{"compound": "Hf3Ir2CuAl3", "space_group": "#189", "method": "r²SCAN", "density of states at the Fermi level with spin-orbit coupling [per eV per atom]": 0.22, "cohesive energy with SOC [eV/atom]": 5.88}
{"compound": "Ti4C3Bi", "space_group": "#166", "method": "r²SCAN", "density of states at the Fermi level with spin-orbit coupling [per eV per atom]": 0.49}
{"compound": "La2Pd4BiAs3", "space_group": "P-4m2", "method": "r²SCAN", "density of states at the Fermi level with spin-orbit coupling [per eV per atom]": 0.56}
{"compound": "Sc3CBi", "space_group": "Pm-3m", "method": "r²SCAN", "density of states at the Fermi level with spin-orbit coupling [per eV per atom]": 0.63}
{"compound": "BiMgTeO6", "space_group": "#163", "method": "r²SCAN", "density of states at the Fermi level with spin-orbit coupling [per eV per atom]": 0.25}
{"compound": "TaMnPt14", "space_group": "#123", "method": "r²SCAN", "density of states at the Fermi level with spin-orbit coupling [per eV per atom]": 1.00, "cohesive energy with SOC [eV/atom]": 5.51}
{"compound": "Ba2Sr2Pt3", "space_group": "#12", "method": "r²SCAN", "density of states at the Fermi level with spin-orbit coupling [per eV per atom]": 0.39}
{"compound": "Ra4RhCl4", "space_group": "C2/m", "method": "r²SCAN+rVV10", "density of states at the Fermi level with spin-orbit coupling [per eV per atom]": 0.29}
{"compound": "SrIrSn5", "space_group": "P4/mmm", "method": "r²SCAN", "density of states at the Fermi level with spin-orbit coupling [per eV per atom]": 0.31}
{"compound": "MgCoSb", "space_group": "P4/nmm", "method": "r²SCAN", "density of states at the Fermi level with spin-orbit coupling [per eV per atom]": 0.45}
{"compound": "In9Sn4S17", "space_group": "#55", "method": "r²SCAN", "density of states at the Fermi level with spin-orbit coupling [per eV per atom]": 0.08}
{"compound": "NbMnIr2", "space_group": "#123", "method": "r²SCAN", "density of states at the Fermi level with spin-orbit coupling [per eV per atom]": 0.71, "cohesive energy with SOC [eV/atom]": 6.12}